Simulation summary

formula, space group, case, theory, remark, result
non-crystalline Si3N4 with 4.3 surface NH2 and 4.3 surface NH per square nanometer, -, "reaction NH2* + triazole → C2H2N3* + NH3 (triazole = 1,2,4-triazole), 1.16 nm² surface unit cell", ωB97M-V//r²SCAN+rVV10, r2SCAN+rVV10 missed its lab check on barriers; a lower path may exist; its edge-sharing tetrahedra may be unusually reactive; one patch of a glass that a learned potential made; the slab has a lower form, activation barrier relative to the adsorbed state 1.42 eV; saddle-point energy relative to the isolated reactants 0.31 eV
gaseous RuCp(allyl)⁺, -, cation of: (allyl)(cyclopentadienyl)ruthenium, ωB97M-V//ωB97X-D3(BJ), -, ground-state multiplicity 2
[Ce(H3SiO4)(OH)(H2O)6]+ (solvent: water), -, "square antiprismatic, doublet, ligand bound by 1 O, protonated at O ×3; ligand, in any protonation state: silicate", ωB97M-V/SMD//B3LYP-D4 with no outer waters, -, orbital energy of the HOMO -8.414 eV; LUMO energy (may be a diffuse state) 0.290 eV; implicit-solvent free energy of solvation -479.1 kJ/mol; dipole moment about the center of mass 22.18 D
α-cristobalite SiO2(101) surface with 4.9 single silanol groups per nm², -, "band of the Hf-O stretch of OH bonded to Hf (mixed with the bend of OH bonded to Hf; the 2nd highest in wavenumber of 3 such; one mode per cell) at the reacting site before the step Hf-O-H* + ZrCl4 → Hf-O-ZrCl3* + HCl (earlier: HfCl4 binds at O-H and loses Cl as HCl, then H2O replaces the grafted group's Cl with OH, releasing HCl (three times)), 1.6 nm² supercell", PBEsol, "not checked against measurements; less sure, as it couples to atoms that were held", IR band intensity per simulation cell (electric field along the surface normal) 1.4 km/mol
"InGaZnO4 (amorphous, low density, 5.24 g/cm³)", -, "O atom (bonded to 1 In, 1 Ga and 2 Zn at 1.94 to 2.16 Å), pristine, quenched model 1", LAK on r²SCAN geometries, "such values missed their lab check; a learned potential made the glass; the sign means little, as η is near 1", oxygen-17 quadrupolar coupling C_Q 2.61 MHz
diamond cubic Si, Fd-3m, "Ta on Si's site, net spin 1 μB at charge 0 and 2 μB at charge -1", DD-r²SCAN, "such barriers missed their lab check, and real ones can be far lower", "classical barrier for electron capture at charge state 0 (configuration-coordinate diagram) 1.32 eV; Marcus electron-capture barrier, q = 0 1.20 eV"
Si(OSiH3)3–OH in an aqueous environment, -, "starting structure, before any attack on the bond at the dash", B3LYP-D4/C-PCM, -, interatomic distance r(Si-O) for the bond to the departing group 1.630 Å
H interstitial in an amorphous In-Ga mixed oxide (In:Ga = 1:1 by moles of metal), -, "sample average, EF set to the CBM, μ = ½E(H2)", r2SCAN, a learned potential made the glass; not checked against measurements, "ΔEf of the most stable configuration among the sites, q = +1 -1.29 eV; formation energy of the charge -1 defect at its most stable site, with only hydrides counted in the -1 state 1.01 eV"
amorphous Ta2O5 surface bearing 4.7 OH groups per nm², -, "reaction O-HfCl3* + H2O → O-HfCl2(OH)* + HCl (co-reactant's ligand exchange; following O-H* + HfCl4 → O-HfCl3* + HCl; the grafted Hf is bonded to two O and one OH of the surface), surface cell area 1.27 nm²", ωB97M-V//r²SCAN+rVV10, not checked against measurements; one patch of a glass that a learned potential made; other bonds change too, reaction energy from separated reactants to separated products 0.35 eV; reaction energy excluding product desorption (separated reactants to adsorbed products) 0.08 eV; desorption energy of the gaseous product 0.27 eV
the reaction SiHBr2* → SiBr2* + H* on Mo(111), -, -, optB88-vdW//rev-vdW-DF2, "the same calculation in rev-vdW-DF2 missed its lab check; the path may rise further; only an estimate, as no saddle converged; further bonds break past the saddle", transition-state energy relative to the adsorbed reactant 0.21 eV
AlCl3 on fluorinated rutile GeO2(110) (5.6 terminal F and 5.6 bridging F per nm²), -, "molecular adsorption, coverage 0.93 nm⁻²", HSE06-D3//r²SCAN+rVV10, "not checked against measurements; the gap nearly closes, so it's sensitive to the cell and method; depends on the slab's thickness; at best metastable, as a reacted form is lower in r2SCAN+rVV10", adsorption energy relative to ½ Al2Cl6 -0.29 eV
elemental ruthenium (Ru), P6_3/mmc, copper on a ruthenium site at a coherent twin boundary (CTB) on (10-11), r2SCAN, not checked against measurements, segregation energy at the smaller site in the fault plane (negative = bound) -0.404 eV
splitting of chemisorbed HCO into adsorbed CH and an oxygen adatom on Al-terminated Al3Ti(110), -, -, harmonic transition-state theory on RPBE//rev-vdW-DF2, -, "lg(k_fwd/s⁻¹) at 200 °C 11.6; lg(k_fwd/s⁻¹) at 300 °C 11.8; lg(k_fwd/s⁻¹) at 400 °C 12.0; common logarithm of the rate constant of the back reaction in s⁻¹ per site, at 300 °C and unit coverages -3.9"
reactant complex (RC) for the abstraction WCl5(g) + CH3(g) → WCl4(g) + CH3Cl(g), -, S = 1, PBE0-D3(BJ)//ωB97X-D3(BJ), not checked against measurements; strong spin-orbit coupling is left out, H − H(separated reactants) at 298 K -20.8 kJ/mol
gaseous ReO(NH2), -, name: amidooxorhenium, ωB97M-V//ωB97X-D3(BJ), -, positive-ion energy change on relaxing from the neutral's geometry -0.05 eV
"hydroxylated monoclinic HfO2(-111) surface (2.3 terminal OH/nm², 2.3 bridging OH/nm²)", -, "Br atom (in Br2HHfO; bonded to Hf, and to Hf of the surface; one of 2 alike) of the adsorbed product of the step O-HfBr3* + H2O → O-HfBr2(OH)* + HBr (earlier: HfBr4 binds at O-H and loses Br as HBr), adsorbed at a surface density of 0.76 × 10¹⁴ per cm²", r²SCAN ΔSCF on r²SCAN+rVV10 geometries, "its lab check passed, but had no case like this; the product may have lower forms", "Br 3d5/2 BE (vs. E_vac of the adsorbate-free surface, one-point calibration to experiment) 73.91 eV"
"N2O/α-Al2O3(0001) adsorption system, bare surface", -, "molecular adsorption, coverage 0.73 nm⁻²", r²SCAN+rVV10, -, ΔE_ads (negative means binding) -0.70 eV
otherwise H-covered Ge(001)-2×1, -, "reaction SiHCl3(g) → SiHCl2* + Cl* (dissociative adsorption; SiHCl2 goes to the Ge atom and Cl to the Si atom) at the two atoms of one dimer (bare Ge and bare Si), 2.56 nm² cell", HSE06-D3(BJ)//r²SCAN+rVV10, not checked against measurements, "E_ads before reaction (negative = bound) -0.63 eV; energy of reaction, from isolated reactants to product -2.33 eV"
vacuum-separated ZrO2 (-111) slab containing 6 cation layers and constructed from the monoclinic structure (space group P21/c), -, "bare, doped with 1 La for Zr and 1 interstitial H per 44 Å² cell, dopants in the middle layers", one-shot HSE06 on r²SCAN+rVV10 orbitals and geometries, not checked against measurements; the k-mesh can miss a band edge, ionization energy of the surface with the higher vacuum level 7.58 eV; IE (lower-E_vac face) 7.00 eV; E_vac − E_CBM at the surface with the higher vacuum level 3.03 eV; electron affinity Eea of the termination with the lower vacuum energy 2.45 eV; calculated band-gap energy (counting any surface states) 4.55 eV
the gas-phase reaction Ga(NiPr2)3 → Ga(NiPr2)2 + NiPr2, -, -, a collision-limit estimate on ωB97M-V//PBE0-D3(BJ), not checked against measurements, "log10 k∞ (s⁻¹), upper bound, 200 °C -10.4; log10 k∞ (s⁻¹), upper bound, 300 °C -4.8; log10 k∞ (s⁻¹), upper bound, 400 °C -0.9"
rutile tin(IV) oxide, -, "O monovacancy adjacent to N at the O position (VO–NO), lowest-energy configuration for each charge state", HSE06, not checked against measurements, "lowest principal value of the force dipole tensor at defect charge q = +1, Fermi level at the top of the valence band (positive when it dilates the crystal) -2.2 eV; elastic dipole P_mid (intermediate eigenvalue, positive for outward expansion of the crystal), charge +1, EF = VBM 6.8 eV; highest principal component of the elastic dipole tensor, P_max (charge state +1, Fermi level at the valence band maximum, positive for expansion of the host) 9.2 eV"
interstitial B at the coincidence interface of NiAl(110) with Ta-terminated WC-type TaN(0001), -, "1 solute per 1.51 nm², 13:20 surface unit cell match, twist angle 16.1°, TaN strain 1.5% and -0.6%", PBEsol, "the same calculation in r2SCAN missed its lab check; an idealized interface, with no sites tried inside the TaN; the conductor would break within itself first", "effect of solute on work of separation, per solute atom, Rice-Wang (positive = cohesion-enhancing, negative = embrittling), TaN-side fracture surface carrying the solute 0.60 eV"
wurtzite AlN co-doped with Mg (4.17% of cation sites) and Sn (4.17% of cation sites), -, "cell and ions relaxed to zero stress, single Al44Mg2Sn2N48 SQS cell", r2SCAN, not checked against measurements, a lattice parameter 3.133 Å; cell length c 5.018 Å
"pair of bare Cu(111) and, as its reference, amorphous SiO2 with 4.1 OH/nm²", -, "initial uptake of TaCl5 after the inhibitor (dimethylamino)trimethylsilane (100 Pa; a full layer wherever it stays), precursor pressure at the surface 10 Pa", transition-state theory on r²SCAN+rVV10 (no better than guessing on published processes), "this method missed its lab check on sticking probabilities; first steps on ideal surfaces, not a film's selectivity; one patch of a glass that a learned potential made; the slab has a lower form; this approach missed its lab check on selectivity", log10(R_Cu(111)/R_SiO2) for uptake at 250 °C 13.7